Computed values

DFT-PBEsol run on beta-digallium triselenide (Cc, monoclinic), (010)-oriented surface, 5.8 Å thick film finished: E_vac − E_CBM = 4.15 eV
DFT-r2SCAN run on sodium thioantimonate (Na₃SbS₄) (I4̄3m, cubic), (001)-oriented surface, 17.8 Å thick film finished: E_vac − E_CBM = 3.97 eV
HSE06@PBE run on Ga₂SeS (R3m, rhombohedral), freestanding sheet, 1-layer slab (remark: doubtful) finished: E_vac − E_CBM = 3.62 eV
HSE06@PBE run on W₂S₃Se (Pm, monoclinic), freestanding sheet, N = 2 layers (remark: doubtful) finished: E_vac − E_CBM = 3.20 eV
HSE06@PBE run on orthorhombic AIS, (110)-oriented surface, 10.6 Å thick film finished: E_vac − E_CBM = 4.79 eV
DFT-HSE06 run on gallium(III) phosphide (GaP), (110)-oriented film, approximately 8 Å thick, with N on the outermost P sites finished: E_vac − E_CBM = 4.73 eV
DFT-PBEsol run on Li₄PCl (R3̄m, rhombohedral), (112̄0)-oriented surface, 4.2 Å thick film finished: E_vac − E_CBM = 2.20 eV
DFT (LDA) run on Bi3SbSe3Te3 (Cm), sheet, 1 layer finished: E_vac − E_CBM = 4.71 eV
DFT-PBEsol run on Ca₂Cl₃Br (P6̄m2, hexagonal), (112̄0)-oriented surface, 4.7 Å thick film finished: E_vac − E_CBM = 2.02 eV
PBE0@PBE run on SnSiO₄ (Pmn2₁, orthorhombic), (100)-oriented surface, 7.4 Å thick film finished: E_vac − E_CBM = 5.25 eV
DFT-PBEsol run on CdHgSSe (P3m1, trigonal), (112̄0)-oriented surface, 4.2 Å thick film finished: E_vac − E_CBM = 3.96 eV
DFT-PBEsol run on corundum-type indium sesquioxide (R3̄c, rhombohedral), (0001)-oriented surface, 7.3 Å thick film finished: E_vac − E_CBM = 5.11 eV; vs measured: In2O3 (Ia-3): electron affinity = 4.45 eV
DFT-PBE run on zinc-blende SnGe, (110)-oriented surface, 10.8 Å layer with hydrogen surface passivation finished: E_vac − E_CBM = 3.91 eV
DFT (LDA) run on ZnHgTi₂O₄Cl₄, freestanding sheet (remark: doubtful) finished: E_vac − E_CBM = 5.69 eV
PBE+D3(BJ) run on Sn₂PtS₂Se₄ (Cm, monoclinic), freestanding sheet, N = 2 layers (remark: doubtful) finished: E_vac − E_CBM = 4.90 eV
DFT-PBEsol run on molybdenum(IV) sulfide (MoS₂), freestanding sheet, at an in-plane biaxial strain of +1.2% finished: E_vac − E_CBM = 4.38 eV
PBE+D3(BJ) run on H₂CdO₂ (P3̄m1, trigonal), freestanding sheet, N = 2 layers finished: E_vac − E_CBM = 2.38 eV
DFT (LDA) run on Hg2SSe (Pmc21), (110) surface, 7.4 Å film finished: E_vac − E_CBM = 5.03 eV
DFT-PBE run on SiO2 (Pna21), (100) surface, 5.1 Å film finished: E_vac − E_CBM = 2.76 eV; vs measured: SiO2 (amorphous): electron affinity = 0.9 eV (300 K, approximate)
PBEsol+D3(BJ) run on CdI2-type tin(IV) selenide, freestanding sheet, N = 3 layers finished: E_vac − E_CBM = 5.34 eV; vs measured: SnSe2 (P-3m1): electron affinity = 5.18 eV (n-type)
DFT-PBE run on Sc₂AlN₃, (101̄0)-oriented film, slab thickness ca. 8 Å, Miller indices {211} in the underlying cubic lattice, Lu substitution at the outermost Sc positions finished: E_vac − E_CBM = 2.93 eV
rev-vdW-DF2 run on ScGe₂SbSe₅ (P3m1, trigonal), freestanding sheet, 1-layer slab (remark: doubtful) finished: E_vac − E_CBM = 4.33 eV
rVV10 run on Bi4Sb2STe8 (C2/m), sheet, 2 layers finished: E_vac − E_CBM = 4.80 eV
DFT-PBEsol run on NaBeAs (P6₃/mmc, hexagonal), (112̄0)-oriented surface, 7.6 Å thick film finished: E_vac − E_CBM = 3.05 eV
DFT-PBEsol run on InAl₃N₄ (P3m1, trigonal), (112̄0)-oriented surface, 6.4 Å thick film finished: E_vac − E_CBM = 3.98 eV
PBE+D3 run on Mg2ClBr3 (P2/m), sheet, 2 layers finished: E_vac − E_CBM = 2.56 eV
DFT (LDA) run on ZnSnCTe (R3m), (11-20) surface, 3.8 Å film finished: E_vac − E_CBM = 4.61 eV
PBE+D3(BJ) run on wurtzite GaAs (P63mc), (10-10) surface, 10.4 Å film finished: E_vac − E_CBM = 3.91 eV; vs measured: GaAs (cubic, F-43m): electron affinity = 4.07 eV
DFT-r2SCAN run on InGa₂As₃ (Imm2, orthorhombic), (010)-oriented surface, 6.2 Å thick film finished: E_vac − E_CBM = 4.86 eV
HSE06@PBE run on cubic K2PtBr6 (Fm-3m), (111) surface, 17.3 Å film finished: E_vac − E_CBM = 4.80 eV
DFT-PBEsol run on zirconium oxide (ZrO₂) (P4₂/nmc, tetragonal), (100)-oriented surface, 10.8 Å thick film finished: E_vac − E_CBM = 2.36 eV; vs measured: ZrO2 (phase not stated): electron affinity = 2.5 eV
DFT-PBE run on Al6C3SeS2, (10-10) film, about 10 Å thick ({11-20} on the underlying hexagonal axes) finished: E_vac − E_CBM = 3.15 eV